| crystal | functional | interface energy [J/m²] |
|---|---|---|
| ScNiSi/InP(001) interface | r2SCAN meta-GGA | 0.06 |